Relaxed structures from a DFT study of Te on Sb's site at the Sb core of the 90° Shockley partial in AlSb (F-43m)

They can include metastable forms and reference structures, such as a clean host or a free molecule. Learned potentials proposed many of the starting structures, and made any amorphous part.

The defect in the dipole's cell (Al288Sb287Te, charge +1), relaxed in r2SCAN:
576
Lattice="21.3824 -21.4636 0.0156 23.9224 21.4636 -0.0279 0 0 17.4789" pbc="T T T"
Sb 22.253 -18.339 0.024
Al 24.75 -17.434 0.023
Sb 17.069 -14.75 0.024
Sb 24.632 -14.761 0.014
Al 19.598 -13.853 0.022
Al 27.118 -13.827 0.005
Sb 11.959 -11.186 0.03
Sb 19.56 -11.172 0.015
Al 22.087 -10.281 0.009
Sb 22.121 -7.601 0.007
Al 32.096 -6.812 0.012
Al 9.375 -6.679 0.023
Al 17.092 -6.696 0.004
Al 24.644 -6.702 0
Sb 32.111 -4.157 0.001
Sb 39.455 -4.072 0.012
Sb 9.283 -3.996 0.025
Sb 17.221 -4.018 -0.002
Al 4.181 -3.125 0.021
Al 19.787 -3.128 -0.001
Sb 20.155 -0.465 -0.005
Sb 41.633 -0.466 0.001
Al 39.114 0.432 -0.011
Al 1.253 0.457 0.03
Sb 23.026 3.128 -0.007
Sb 38.584 3.079 0.041
Sb 15.631 3.265 -0.006
Al 25.565 4.038 -0.009
Al 41.112 4.034 0.012
Al 18.128 4.087 -0.002
Sb 33.328 6.642 0.032
Sb 18.2 6.742 0.003
Sb 25.688 6.713 -0.003
Al 20.702 7.623 -0.003
Al 28.225 7.597 0.003
Al 35.874 7.566 0.014
Sb 20.724 10.291 0.005
Sb 28.266 10.279 0.003
Al 15.716 11.135 0.024
Al 23.23 11.188 -0.003
Al 30.8 11.17 0.017
Sb 23.19 13.863 -0.003
Sb 30.774 13.857 0.003
Al 18.165 14.714 0.01
Al 25.702 14.758 -0.004
Sb 25.588 17.434 -0.01
Al 20.547 18.32 0
Al 34.604 -3.325 0.129
Sb 3.806 -0.456 0.091
Al 8.662 0.448 0.077
Al 33.306 3.936 0.074
Sb 15.682 13.798 0.064
Al 15.101 0.676 0.3
Sb 34.747 -0.706 0.404
Al 12.726 0.669 1.425
Sb 13.32 -3.9 2.029
Al 13.26 -6.608 2.125
Sb 31.297 -0.509 2.128
Al 26.468 0.464 2.095
Sb 11.94 3.175 2.065
Al 7.069 4.085 2.147
Al 9.479 7.639 2.123
Sb 18.498 -18.32 2.212
Al 21.011 -17.417 2.21
Sb 20.876 -14.746 2.203
Sb 28.369 -14.72 2.173
Al 15.756 -13.893 2.21
Al 23.387 -13.854 2.197
Sb 15.749 -11.19 2.197
Sb 23.34 -11.18 2.191
Sb 30.834 -11.173 2.165
Al 18.29 -10.283 2.202
Al 25.848 -10.279 2.189
Al 33.355 -10.348 2.18
Al 10.695 -10.244 2.217
Sb 33.346 -7.699 2.18
Sb 18.33 -7.593 2.204
Sb 25.87 -7.608 2.185
Sb 10.708 -7.529 2.205
Al 20.873 -6.704 2.193
Al 28.382 -6.729 2.176
Sb 28.474 -4.052 2.172
Sb 5.496 -4.001 2.214
Sb 21.006 -4.023 2.196
Al 30.984 -3.188 2.185
Al 38.263 -3.212 2.224
Al 8.022 -3.055 2.248
Al 15.961 -3.077 2.162
Al 23.55 -3.113 2.177
Te 37.87 -0.542 2.176
Sb 23.904 -0.446 2.159
Al 19.026 0.456 2.207
Al 42.838 0.484 2.175
Sb 4.612 3.117 2.191
Sb 19.294 3.126 2.184
Sb 26.835 3.127 2.163
Al 37.191 3.88 2.221
Al 21.805 4.034 2.181
Al 29.416 3.992 2.169
Al 14.387 4.156 2.154
Sb 37.138 6.601 2.196
Sb 21.924 6.709 2.182
Sb 29.505 6.683 2.18
Sb 14.452 6.796 2.183
Al 16.964 7.616 2.189
Al 24.44 7.615 2.182
Al 32.062 7.556 2.226
Sb 16.972 10.273 2.202
Sb 24.482 10.294 2.185
Sb 32.091 10.265 2.201
Al 19.468 11.171 2.188
Al 27.005 11.191 2.186
Sb 19.428 13.842 2.19
Sb 26.98 13.873 2.185
Al 21.925 14.741 2.184
Al 29.506 14.779 2.189
Sb 21.81 17.413 2.178
Al 24.3 18.327 2.174
Sb 23.97 21.001 2.179
Al 35.829 -6.791 2.277
Sb 16.524 -0.451 2.257
Al 5.108 0.464 2.258
Sb 34.546 3.011 2.302
Sb 35.786 -4.12 2.361
Sb 7.709 -0.38 2.416
Al 33.778 0.433 2.585
Sb 12.77 -0.409 3.961
Sb 14.505 -7.526 4.345
Sb 32.087 -4.26 4.344
Al 12.153 -3.014 4.27
Sb 27.567 -0.458 4.328
Al 30.069 0.46 4.26
Al 39.144 0.452 4.326
Sb 15.557 3.122 4.316
Al 25.578 4.036 4.35
Al 10.742 4.126 4.277
Sb 10.724 6.78 4.297
Sb 22.261 -18.334 4.397
Al 24.758 -17.428 4.391
Sb 17.078 -14.751 4.389
Sb 24.632 -14.759 4.382
Al 19.606 -13.856 4.387
Al 27.129 -13.862 4.373
Sb 11.96 -11.194 4.395
Sb 19.567 -11.178 4.38
Sb 27.076 -11.197 4.37
Al 22.091 -10.286 4.376
Al 29.58 -10.327 4.354
Al 14.486 -10.237 4.372
Sb 29.571 -7.674 4.359
Sb 22.125 -7.609 4.372
Al 32.091 -6.894 4.363
Al 17.068 -6.663 4.386
Al 24.643 -6.704 4.368
Al 9.452 -6.558 4.395
Sb 39.494 -4.072 4.41
Sb 17.165 -3.973 4.393
Sb 24.765 -4.029 4.361
Sb 9.48 -3.824 4.398
Al 4.154 -3.137 4.389
Al 19.754 -3.108 4.376
Al 27.286 -3.131 4.354
Sb 3.799 -0.464 4.388
Sb 41.663 -0.461 4.361
Sb 20.136 -0.445 4.44
Al 15.273 0.441 4.42
Al 1.272 0.466 4.376
Al 22.696 0.461 4.375
Sb 23.038 3.128 4.362
Sb 30.663 3.088 4.382
Sb 38.6 3.092 4.377
Sb 8.248 3.255 4.361
Al 18.06 4.019 4.362
Al 41.127 4.037 4.365
Sb 33.324 6.625 4.434
Sb 18.17 6.691 4.371
Sb 25.701 6.717 4.36
Al 13.219 7.649 4.364
Al 20.676 7.592 4.366
Al 28.239 7.612 4.359
Al 35.872 7.556 4.382
Sb 13.211 10.296 4.368
Sb 20.71 10.265 4.367
Sb 28.29 10.303 4.365
Al 15.725 11.133 4.387
Al 23.216 11.172 4.37
Al 30.828 11.216 4.375
Sb 15.706 13.788 4.418
Sb 23.18 13.848 4.37
Sb 30.838 13.924 4.367
Al 18.184 14.714 4.381
Al 25.69 14.746 4.367
Sb 25.569 17.421 4.363
Al 20.579 18.325 4.37
Al 33.296 3.915 4.487
Al 34.506 -3.297 4.569
Al 8.816 0.667 4.683
Sb 34.021 -0.68 5.091
Al 11.189 0.66 5.803
Sb 31.364 -0.67 6.287
Sb 11.918 3.17 6.443
Sb 30.833 -11.179 6.539
Al 28.374 -6.758 6.547
Sb 28.443 -4.093 6.542
Sb 21.013 -4.027 6.549
Sb 13.311 -3.896 6.54
Al 30.958 -3.299 6.517
Al 23.554 -3.117 6.547
Sb 37.949 -0.501 6.479
Al 26.428 0.485 6.528
Al 42.863 0.48 6.549
Sb 19.27 3.114 6.55
Sb 26.813 3.144 6.545
Al 14.41 4.049 6.511
Al 21.794 4.021 6.543
Al 29.377 4.033 6.539
Sb 14.439 6.714 6.53
Sb 21.918 6.7 6.549
Al 9.484 7.627 6.498
Al 24.438 7.602 6.545
Al 29.494 14.753 6.548
Sb 18.481 -18.326 6.588
Al 20.999 -17.425 6.584
Sb 20.869 -14.751 6.576
Sb 28.366 -14.716 6.573
Al 23.383 -13.861 6.57
Al 15.801 -13.843 6.572
Sb 15.77 -11.155 6.553
Sb 23.334 -11.187 6.564
Al 18.308 -10.271 6.563
Al 25.843 -10.289 6.552
Al 33.342 -10.327 6.569
Al 10.695 -10.247 6.577
Sb 33.334 -7.677 6.573
Sb 18.344 -7.59 6.555
Sb 25.86 -7.621 6.553
Sb 10.707 -7.533 6.575
Al 35.84 -6.841 6.623
Al 20.883 -6.704 6.556
Al 13.256 -6.607 6.55
Sb 5.47 -4.032 6.566
Al 38.23 -3.182 6.578
Al 7.988 -3.081 6.566
Al 15.923 -3.045 6.601
Sb 23.907 -0.452 6.555
Al 4.912 0.462 6.609
Al 18.832 0.457 6.614
Sb 4.606 3.131 6.566
Al 37.297 4.004 6.586
Al 7.074 4.09 6.575
Sb 29.49 6.713 6.553
Sb 37.199 6.691 6.562
Al 16.942 7.592 6.553
Al 32.043 7.588 6.587
Sb 16.963 10.255 6.569
Sb 24.478 10.281 6.552
Sb 32.084 10.287 6.566
Al 19.466 11.148 6.552
Al 27.001 11.174 6.551
Sb 19.437 13.816 6.553
Sb 26.97 13.855 6.55
Al 21.928 14.741 6.557
Sb 21.821 17.417 6.558
Al 24.311 18.334 6.555
Sb 24.017 21.014 6.554
Sb 35.812 -4.189 6.682
Sb 7.408 -0.453 6.666
Sb 34.751 3.083 6.679
Sb 16.22 -0.373 6.767
Al 35.499 0.5 6.969
Sb 11.151 -0.439 8.325
Al 11.804 -3.045 8.633
Sb 27.741 -0.452 8.64
Al 39.157 0.44 8.646
Al 30.331 0.459 8.577
Al 10.75 4.107 8.639
Al 27.125 -13.816 8.745
Sb 27.091 -11.154 8.74
Al 14.496 -10.267 8.742
Al 22.089 -10.278 8.748
Al 29.603 -10.284 8.724
Sb 14.537 -7.572 8.713
Sb 22.122 -7.599 8.746
Sb 29.62 -7.617 8.732
Al 32.132 -6.756 8.75
Al 17.091 -6.695 8.744
Al 24.646 -6.701 8.739
Sb 32.192 -4.08 8.742
Sb 39.48 -4.124 8.735
Sb 17.218 -4.017 8.737
Sb 24.773 -4.02 8.734
Al 19.783 -3.127 8.739
Al 27.3 -3.114 8.72
Sb 20.151 -0.464 8.736
Sb 41.668 -0.468 8.723
Al 22.678 0.467 8.721
Sb 8.306 3.127 8.731
Sb 23.023 3.131 8.733
Sb 30.694 3.114 8.694
Sb 15.631 3.263 8.733
Al 25.562 4.041 8.73
Al 18.127 4.087 8.735
Sb 18.199 6.743 8.738
Sb 25.686 6.716 8.737
Sb 10.715 6.758 8.68
Al 13.221 7.604 8.714
Al 20.701 7.624 8.736
Al 28.223 7.599 8.743
Al 35.874 7.569 8.745
Sb 13.215 10.253 8.72
Sb 20.723 10.292 8.743
Sb 28.265 10.281 8.743
Al 23.23 11.186 8.739
Sb 23.191 13.86 8.743
Sb 30.773 13.859 8.742
Al 18.183 14.678 8.735
Al 25.702 14.756 8.74
Sb 25.59 17.432 8.74
Al 20.553 18.314 8.738
Sb 22.258 -18.336 8.771
Al 24.754 -17.428 8.767
Sb 24.638 -14.754 8.755
Sb 17.073 -14.744 8.763
Al 19.602 -13.849 8.762
Sb 11.959 -11.183 8.766
Sb 19.563 -11.169 8.754
Al 9.375 -6.679 8.763
Sb 9.282 -3.995 8.766
Al 4.183 -3.127 8.767
Sb 3.819 -0.456 8.846
Al 8.66 0.448 8.821
Al 1.271 0.461 8.801
Sb 38.595 3.083 8.769
Al 33.304 3.947 8.805
Al 41.118 4.041 8.752
Sb 33.327 6.65 8.765
Al 15.719 11.121 8.758
Al 30.799 11.172 8.753
Sb 15.693 13.779 8.796
Al 34.714 -3.281 8.918
Al 15.102 0.674 9.038
Sb 35.258 -0.672 9.422
Al 12.725 0.667 10.166
Sb 37.874 -0.659 10.715
Sb 13.32 -3.899 10.769
Sb 31.308 -0.502 10.827
Al 26.466 0.467 10.836
Sb 11.94 3.173 10.804
Sb 20.874 -14.747 10.943
Sb 28.366 -14.723 10.913
Al 15.754 -13.89 10.946
Al 23.386 -13.853 10.937
Sb 15.749 -11.187 10.936
Sb 23.342 -11.179 10.93
Sb 30.827 -11.181 10.904
Al 33.346 -10.363 10.915
Al 18.289 -10.282 10.941
Al 25.85 -10.277 10.927
Sb 33.333 -7.718 10.915
Sb 18.329 -7.592 10.943
Sb 25.876 -7.605 10.921
Sb 10.709 -7.529 10.944
Al 20.872 -6.704 10.932
Al 28.388 -6.724 10.912
Al 13.26 -6.608 10.865
Sb 21.004 -4.022 10.935
Sb 28.483 -4.046 10.904
Al 38.255 -3.301 10.937
Al 30.994 -3.18 10.916
Al 15.961 -3.077 10.902
Al 23.547 -3.112 10.915
Sb 23.902 -0.445 10.898
Al 19.025 0.458 10.948
Al 42.797 0.475 10.93
Sb 4.612 3.116 10.935
Sb 19.292 3.128 10.924
Sb 26.833 3.13 10.901
Al 37.181 3.889 10.942
Al 21.804 4.037 10.923
Al 29.413 3.996 10.908
Al 7.068 4.083 10.888
Al 14.387 4.153 10.893
Sb 37.134 6.608 10.927
Sb 21.922 6.712 10.924
Sb 29.504 6.685 10.919
Sb 14.452 6.792 10.922
Al 9.475 7.632 10.862
Al 16.966 7.61 10.927
Al 24.439 7.616 10.924
Sb 16.973 10.265 10.939
Sb 24.481 10.293 10.928
Sb 32.09 10.27 10.938
Al 19.468 11.167 10.931
Al 27.004 11.19 10.928
Sb 19.426 13.835 10.937
Sb 26.98 13.872 10.928
Al 21.92 14.741 10.928
Al 29.506 14.777 10.931
Sb 21.8 17.415 10.927
Al 24.291 18.328 10.92
Sb 23.942 21.001 10.932
Sb 18.493 -18.323 10.955
Al 21.006 -17.418 10.954
Al 10.696 -10.244 10.955
Al 35.828 -6.87 11.021
Sb 5.497 -4.003 10.959
Al 8.023 -3.056 10.99
Sb 16.523 -0.45 10.998
Al 5.111 0.463 11.011
Sb 34.528 3.039 11.038
Al 32.059 7.564 10.959
Sb 35.794 -4.221 11.126
Sb 7.712 -0.381 11.162
Al 33.759 0.459 11.3
Sb 12.773 -0.411 12.702
Al 12.155 -3.015 13.01
Al 30.094 0.45 12.984
Al 38.894 0.445 13.049
Al 10.742 4.123 13.016
Sb 10.723 6.775 13.035
Sb 22.258 -18.336 13.138
Al 24.756 -17.429 13.132
Sb 17.066 -14.759 13.126
Sb 24.628 -14.761 13.122
Al 19.597 -13.861 13.125
Al 27.126 -13.864 13.113
Sb 11.961 -11.193 13.134
Sb 19.563 -11.182 13.119
Sb 27.073 -11.2 13.109
Al 22.088 -10.289 13.114
Al 29.576 -10.331 13.093
Al 14.487 -10.236 13.111
Sb 29.566 -7.678 13.096
Sb 22.124 -7.611 13.11
Sb 14.506 -7.525 13.085
Al 32.086 -6.902 13.098
Al 17.069 -6.663 13.125
Al 24.643 -6.705 13.103
Al 9.454 -6.56 13.135
Sb 32.078 -4.268 13.076
Sb 17.166 -3.972 13.133
Sb 24.765 -4.029 13.095
Sb 9.482 -3.826 13.138
Al 4.149 -3.137 13.131
Al 19.755 -3.107 13.116
Al 27.285 -3.128 13.084
Sb 3.783 -0.466 13.131
Sb 27.583 -0.457 13.059
Sb 41.486 -0.464 13.053
Al 1.25 0.461 13.123
Al 22.699 0.461 13.117
Sb 15.557 3.122 13.057
Sb 23.039 3.128 13.102
Sb 30.66 3.086 13.119
Sb 38.561 3.107 13.113
Sb 8.248 3.252 13.101
Al 18.06 4.02 13.104
Al 25.579 4.034 13.092
Al 41.105 4.027 13.1
Sb 18.169 6.692 13.113
Sb 25.702 6.716 13.1
Al 13.217 7.642 13.102
Al 20.674 7.596 13.11
Al 28.241 7.61 13.101
Al 35.873 7.556 13.121
Sb 13.207 10.287 13.105
Sb 20.706 10.27 13.116
Sb 28.292 10.301 13.106
Al 15.727 11.106 13.132
Al 23.214 11.174 13.112
Al 30.829 11.215 13.116
Sb 23.175 13.85 13.114
Sb 30.84 13.921 13.108
Al 18.175 14.702 13.131
Al 25.685 14.746 13.11
Sb 25.564 17.421 13.106
Al 20.538 18.333 13.104
Sb 39.467 -4.091 13.162
Sb 20.137 -0.444 13.18
Al 15.274 0.442 13.161
Al 33.278 3.944 13.219
Sb 33.318 6.646 13.17
Sb 15.708 13.752 13.17
Al 34.502 -3.319 13.289
Al 8.822 0.666 13.426
Sb 33.993 -0.692 13.741
Al 11.192 0.661 14.544
Sb 31.372 -0.684 15.025
Al 30.943 -3.313 15.249
Al 42.756 0.462 15.249
Sb 11.919 3.171 15.184
Al 9.481 7.621 15.236
Sb 18.463 -18.332 15.318
Al 20.986 -17.432 15.319
Sb 20.859 -14.758 15.314
Sb 28.364 -14.719 15.312
Al 23.375 -13.867 15.309
Al 15.798 -13.845 15.311
Sb 15.769 -11.156 15.293
Sb 23.328 -11.192 15.303
Sb 30.827 -11.187 15.277
Al 18.307 -10.272 15.302
Al 25.837 -10.295 15.291
Al 33.337 -10.338 15.305
Al 10.697 -10.25 15.319
Sb 33.321 -7.692 15.31
Sb 18.345 -7.591 15.294
Sb 25.852 -7.626 15.29
Sb 10.709 -7.535 15.316
Al 28.365 -6.764 15.283
Al 20.884 -6.704 15.294
Al 13.257 -6.608 15.29
Sb 28.427 -4.098 15.275
Sb 5.472 -4.034 15.303
Sb 21.016 -4.027 15.287
Sb 13.313 -3.897 15.28
Al 38.187 -3.177 15.32
Al 7.989 -3.082 15.304
Al 23.559 -3.118 15.285
Al 15.924 -3.045 15.341
Sb 23.919 -0.453 15.293
Sb 37.86 -0.498 15.308
Al 4.913 0.46 15.343
Al 26.445 0.48 15.267
Sb 4.606 3.129 15.304
Sb 19.271 3.114 15.291
Sb 26.816 3.14 15.285
Al 21.795 4.02 15.283
Al 29.381 4.026 15.282
Al 37.277 4.007 15.33
Al 7.074 4.088 15.313
Al 14.411 4.051 15.252
Sb 14.438 6.715 15.271
Sb 21.919 6.699 15.29
Sb 29.493 6.707 15.295
Sb 37.195 6.693 15.308
Al 16.943 7.59 15.299
Al 24.438 7.601 15.286
Al 32.044 7.588 15.334
Sb 16.963 10.252 15.321
Sb 24.479 10.28 15.291
Sb 32.085 10.287 15.309
Al 19.461 11.157 15.302
Al 27.002 11.173 15.291
Sb 19.425 13.828 15.312
Sb 26.97 13.854 15.289
Al 21.917 14.75 15.296
Al 29.494 14.751 15.287
Sb 21.8 17.428 15.29
Al 24.293 18.338 15.289
Sb 23.943 21.014 15.276
Al 35.827 -6.859 15.357
Sb 35.781 -4.212 15.412
Sb 7.408 -0.454 15.403
Al 18.833 0.457 15.355
Sb 34.727 3.11 15.399
Sb 16.221 -0.372 15.508
Al 35.38 0.513 15.63
Sb 11.153 -0.439 17.063
Al 30.357 0.444 17.329
Al 11.804 -3.045 17.372
Sb 27.756 -0.456 17.384
Sb 30.699 3.103 17.438
Al 10.751 4.11 17.378
Sb 10.716 6.761 17.419
Sb 27.078 -11.168 17.48
Al 14.496 -10.268 17.483
Al 29.588 -10.307 17.463
Sb 14.537 -7.573 17.454
Sb 29.587 -7.648 17.472
Sb 24.773 -4.022 17.474
Al 27.301 -3.116 17.461
Al 22.684 0.463 17.457
Sb 8.307 3.128 17.469
Al 13.222 7.608 17.455
Sb 13.214 10.259 17.461
